Simulation summary

aqueous cleavage of the B-N bond of B(OH)2-NHBH2 (a cluster model of boron nitride) by water, 3 additional explicit water molecules, pure water, associative mechanism by DLPNO-CCSD(T)/CBS//B3LYP-D4 plus ωB97M-V/SMD solvation (remark: this method missed its lab check; a structure keeps a stray imaginary mode) -> relative Gibbs energy of intermediate 1 (adduct, 25 °C, separated reactants = 0) 46.9 kJ/mol